Simulation summary

PBEsol run on zinc-blende InP (space group F-43m), +5.4% shear strain between [001] and [110] finished: E(ε) − E(0) = 10.01 meV per atom, shearing stress (τ) = 2.330 GPa
r²SCAN+D3(BJ) run on ordered Zr0.25Ti0.75S2 (space group R-3m) finished: formation energy from the elements = -1.63 eV per atom
r²SCAN+D3(BJ)-ATM run on ordered Cs0.5RbK0.5AuBi (space group Pm) (remark: doubtful) finished: direction-averaged hole mass mh (harmonic mean) = 1.763 m_e
SevenNet-l3i5 (machine-learned potential) run on delta-gallium oxide finished: formation energy from the elements = -1.82 eV per atom; vs measured: Ga2O3 (C2/m): formation enthalpy = -1080 kJ/mol (298 K)
PBEsol run on CuGa3As2Te2 (space group P-4m2) finished: C44 = 40.48 GPa, ν (Hill average) = 0.282, polycrystalline longitudinal elastic wave velocity vl = 4.231 km s⁻¹, aggregate shear-wave velocity VS = 2.332 km s⁻¹, elastic Debye temperature θD = 265.6 K
PBEsol run on Ti5Ru4Al (space group P4/mmm) finished: density of states within about 0.2 eV of the Fermi energy = 0.485 states/eV per atom, Voigt–Reuss–Hill shear modulus = 96.62 GPa, polycrystalline Young's modulus (Hill) = 249.2 GPa, C11 = 368.9 GPa, C12 = 115.5 GPa, C13 = 141.4 GPa
Stillinger-Weber (force field) run on ordered Cd0.5Hg0.5Se (space group Cm) finished: volume = 27.9 A^3/atom
PBEsol run on CaCoMnGe2 (space group I-4m2) finished: aggregate shear-wave velocity VS = 3.017 km s⁻¹, elastic Debye temperature θD = 394.9 K
HSE06 run on Ca3YLu2Rh6 (space group Cmmm) finished: formation energy from the elements = -0.80 eV per atom
PBEsol run on PbB2Se4 (space group I422) (remark: without LO-TO splitting) finished: highest phonon wavenumber at q = 0 (without LO–TO splitting) = 697 cm-1
r²SCAN run on ordered LiGaSe1.5Te0.5 (space group C2), +2% biaxial strain in the (010) plane finished: volume = 25.4 A^3/atom
PET-OMAD-S+D3(BJ) (machine-learned potential) run on ordered Cd0.4Zn0.6Se0.2Te0.8 (space group R3m) finished: volume = 28.2 A^3/atom
PBEsol run on Ca2AuO2I (space group R-3m) finished: direction-averaged hole mass mh (harmonic mean) = 0.536 m_e, Voigt–Reuss–Hill shear modulus = 23.05 GPa, polycrystalline Young's modulus (Hill) = 61.10 GPa, C11 = 98.33 GPa, C12 = 46.22 GPa
rigid-ion Morse (force field) run on CaTi2O5 (space group C2) finished: bulk modulus K = 131 GPa
BEEF-vdW run on Ti3Mn (space group Immm), at 6 GPa finished: calculated bandgap energy = 0.00 eV
MS-B86bl run on HfV2WN4 (space group Pmm2) finished: calculated bandgap energy = 0.00 eV